| crystal | case | functional | remark | result |
|---|---|---|---|---|
| oxygen-deficient Mg-doped rutile TiO2 (1 Ti-site Mg and 1 O vacancy in 8 f.u.) | (110) film with in-plane lattice fixed to IrO2, most favorable arrangement found, space group Cm, No. 8, a ≤ b in the ideal rutile frame | PBEsol on r2SCAN+rVV10 geometries | not checked against measurements; for one orientation of the dopants | mean Born effective charge of Mg along a 2.38 e; mean Born effective charge of Mg along b 2.38 e; mean Born effective charge of Mg along c 2.29 e; mean Born effective charge of Ti along a 5.67 e; mean Born effective charge of Ti along b 5.67 e; mean Born effective charge of Ti along c 6.05 e |
| oxygen-deficient Mg-doped rutile TiO2 (1 Ti-site Mg and 1 O vacancy in 8 f.u.) | (101) epilayer commensurately strained on SnO2, most stable atomic arrangement identified, sp. gr. P1, crystallographic axes of ideal rutile | PBEsol on r2SCAN+rVV10 geometries | not checked against measurements; for one orientation of the dopants | mean Born effective charge of Mg along a 2.34 e; mean Born effective charge of Mg along b 2.28 e; mean Born effective charge of Mg along c 2.41 e; mean Born effective charge of Ti along a 5.13 e; mean Born effective charge of Ti along b 5.09 e; mean Born effective charge of Ti along c 6.28 e |
| rock-salt MgO with 1 Sr for Mg in 16 formula units | stress-free, space group Im-3m, pseudocubic axes a ≤ b ≤ c | PBEsol on r2SCAN+rVV10 geometries | not checked against measurements | mean Born effective charge of Mg along a 1.99 e; mean Born effective charge of Mg along b 1.99 e; mean Born effective charge of Mg along c 1.99 e; mean Born effective charge of Sr along a 2.42 e; mean Born effective charge of Sr along b 2.42 e; mean Born effective charge of Sr along c 2.42 e |
| oxygen-deficient Mg-doped rutile TiO2 (1 Ti-site Mg and 1 O vacancy in 8 f.u.) | epitaxial (001) film at a biaxial strain of -2%, most stable of the arrangements tested, Cm phase, in the ideal rutile frame with a ≤ b | PBEsol on r2SCAN+rVV10 geometries | not checked against measurements | mean Born effective charge of Mg along a 2.38 e; mean Born effective charge of Mg along b 2.38 e; mean Born effective charge of Mg along c 2.36 e; mean Born effective charge of Ti along a 5.67 e; mean Born effective charge of Ti along b 5.67 e; mean Born effective charge of Ti along c 6.41 e |
| rock-salt MgO | (111) film clamped to the lattice of VN, space group R-3m, pseudocubic axes a ≤ b ≤ c | PBEsol on r2SCAN+rVV10 geometries | not checked against measurements | mean Born effective charge of Mg along a 1.95 e; mean Born effective charge of Mg along b 1.95 e; mean Born effective charge of Mg along c 1.95 e; mean Born effective charge of O along a -1.95 e; mean Born effective charge of O along b -1.95 e; mean Born effective charge of O along c -1.95 e |
| rocksalt MgO | (001) film at 0% biaxial strain, space group Fm-3m, pseudocubic axes a ≤ b | PBEsol on r2SCAN+rVV10 geometries | not checked against measurements | mean Born effective charge of Mg along a 1.96 e; mean Born effective charge of Mg along b 1.96 e; mean Born effective charge of Mg along c 1.96 e; mean Born effective charge of O along a -1.96 e; mean Born effective charge of O along b -1.96 e; mean Born effective charge of O along c -1.96 e |
| MgO in the rock-salt structure with Be occupying 1 of the 16 Mg sites in the cell | (001) film clamped to the lattice of VN, space group Cm, pseudocubic axes a ≤ b | PBEsol on r2SCAN+rVV10 geometries | not checked against measurements | mean Born effective charge of Mg along a 1.94 e; mean Born effective charge of Mg along b 1.94 e; mean Born effective charge of Mg along c 1.97 e; mean Born effective charge of Be along a 2.11 e; mean Born effective charge of Be along b 2.11 e; mean Born effective charge of Be along c 2.02 e |
| anatase TiO2 co-doped with 1 Mg and 2 Ta on Ti sites per 8 formula units | lowest-energy configuration found, zero stress, space group Cm, ideal anatase axes with a ≤ b | PBEsol on r2SCAN+rVV10 geometries | not checked against measurements | mean Born effective charge of Mg along a 2.33 e; mean Born effective charge of Mg along b 2.34 e; mean Born effective charge of Mg along c 2.47 e; mean Born effective charge of O along a -3.02 e; mean Born effective charge of O along b -3.01 e; mean Born effective charge of O along c -2.64 e |
| MgO in the rock-salt structure with Be occupying 1 of the 16 Mg sites in the cell | (111) film clamped to the lattice of TiN, space group Cm, pseudocubic axes a ≤ b ≤ c | PBEsol on r2SCAN+rVV10 geometries | not checked against measurements | mean Born effective charge of Mg along a 1.97 e; mean Born effective charge of Mg along b 1.97 e; mean Born effective charge of Mg along c 1.97 e; mean Born effective charge of Be along a 2.00 e; mean Born effective charge of Be along b 2.01 e; mean Born effective charge of Be along c 2.01 e |
| oxygen-deficient Mg-doped rutile TiO2 (1 Ti-site Mg and 1 O vacancy in 8 f.u.) | (101) epilayer commensurately strained on RuO2, most stable atomic arrangement identified, sp. gr. P1, crystallographic axes of ideal rutile | PBEsol on r2SCAN+rVV10 geometries | not checked against measurements; for one orientation of the dopants | mean Born effective charge of Mg along a 2.39 e; mean Born effective charge of Mg along b 2.35 e; mean Born effective charge of Mg along c 2.37 e; mean Born effective charge of Ti along a 5.71 e; mean Born effective charge of Ti along b 5.50 e; mean Born effective charge of Ti along c 6.42 e |
| rocksalt-structured MgO/BeO superlattice with (110) interfaces | stress-free P21 phase, 1 cation planes alternating with 1, pseudocubic frame with a ≤ b | PBEsol on r2SCAN+rVV10 geometries | not checked against measurements; the rock-salt cell is probably only metastable | mean Born effective charge of Mg along a 2.00 e; mean Born effective charge of Mg along b 2.02 e; mean Born effective charge of Mg along c 1.94 e; mean Born effective charge of Be along a 1.84 e; mean Born effective charge of Be along b 1.51 e; mean Born effective charge of Be along c 1.83 e |